DFT results

formula, system, theory, remark, energy of a triplet state above the singlet [eV]
isolated slab of 6 cation layers cleaved from bulk rutile GeO2 (P42/mnm) along the (101) plane, "peroxo groups on both faces, from 2 extra O on each per 46 Å², 2×1 cell", r2SCAN+rVV10, not checked against measurements; rough, 2.6
"slab model of the orthorhombic Pca21 Hf0.5Zr0.5O2 (101) surface (free-standing, 8 cation layers)", "peroxo species formed by adding 1 O to each surface of a 37 Å² cell, c-axis polarization, Hf and Zr occupying alternate cation planes", r2SCAN+rVV10, not checked against measurements; only metastable; rough, 3.5